DFT results

| Crystal | System | Theory | Remark | Initial-state contribution to the In 1s binding energy shift from the average over In atoms in the defect-free film [eV] | Initial-state In 1s core-level binding energy shift relative to the same atom in the defect-free structure [eV] |
|---|---|---|---|---|---|
| low-density a-InGaZnO4 model with ρ = 5.24 g·cm⁻³ | In atom (bonded to 5 O; 2.65 Å from the defect) at interstitial H (charge +1; as a hydroxyl; nearest metals Zn at 2.5 Å, In at 2.7 Å, Zn at 3.0 Å, Zn at 3.1 Å and Ga at 3.4 Å) | r²SCAN | not checked against measurements; a learned potential made the glass; includes a lasting rearrangement of the glass; without the cell's charged background, about 0.2 eV higher per unit of positive charge; with the core hole its sign may differ | -0.07 | 0.10 |